DFT results

1. LuYCs₂S₄ [P-3m1, #164]: DFT (PBEsol) static k value 12.6
2. Na₆K₃As₂P [Immm, #71]: DFT (r2SCAN) static k value 15.2
3. LuCsSTe [R3m, #160]: DFT (r2SCAN) static k value 12.4
4. potassium hexafluorostannate [P-31m, #162]: DFT (r2SCAN) static k value 4.7
5. Ga₂Mg₃O₆ [R3m, #160]: DFT (r2SCAN) static k value 11.0
6. CdZnTe₂ [Pmc2₁, #26]: r2SCAN+D4 static k value 10.2
7. kesterite ZnAg₂SiS₄: DFT (PBEsol) static k value 9.4
8. In₄S₂TeSe₃ [P1, #1]: DFT (PBEsol) (remark: doubtful) static k value 13.4
9. alpha′-gallium(III) sulfide [Cc, #9], +2.4% biaxial strain in the (001) plane: DFT (PBEsol) static k value 10.3; vs observed: unstrained Ga2S3 (γ, F-43m): static permittivity = 7.5 (298 K, infrared reflectivity)
10. BiTaNa₂O₆ [R3, #146]: DFT (r2SCAN) static k value 50.9
11. zinc-blende aluminum phosphide [F-43m, #216], +2.4% uniaxial strain along [111]: r2SCAN+D3(BJ)-ATM static k value 9.5; vs observed: unstrained AlP (F-43m): static permittivity = 9.8 (300 K)
12. VK₃Se₄ [I-43m, #217]: DFT (PBEsol) (remark: doubtful) static k value 10.6
13. Ga₂InP₃ [Cmc2₁, #36], +1.2% biaxial strain in the (100) plane: DFT (PBEsol) (remark: doubtful) static k value 13.2
14. CsKClI [R3m]: DFT (r2SCAN) static k value 5.3
15. KCsTe [R-3m, #166]: DFT (PBEsol) static k value 6.3
16. CaLaAsTe [R3m], on the lattice of CaLaAsSe: r2SCAN+D3(BJ) static k value 16.3
17. AlGaAs₂ [Cm, #8]: DFT (r2SCAN) static k value 11.5
18. ZrSc₂MgN₄ [I-42m, #121]: DFT (PBEsol) static k value 12.2
19. ThOHF [R-3m, #166]: r2SCAN+D4 static k value 17.2
20. AgKRbAs [P2₁/m, #11]: DFT (PBEsol) (remark: doubtful) static k value 11.8
21. Zn₂HgBeMg₂TeS₅ [P1, #1]: DFT (r2SCAN) static k value 9.6
22. monoclinic bismuth(III) oxide, -0.8% biaxial strain in the (001) plane: DFT (r2SCAN) static k value 32.1; vs observed: unstrained Bi2O3 (P21/c): static permittivity = 18.2 (298 K, at 2 MHz)
23. Be₃HgS₃Se [R3m, #160], +1% uniaxial strain along [11-20]: DFT (PBEsol) (remark: doubtful) static k value 10.6
24. AlGa₄In₂P₇ [Imm2, #44], +2% uniaxial strain along [100], other dimensions held: DFT (r2SCAN) static k value 11.8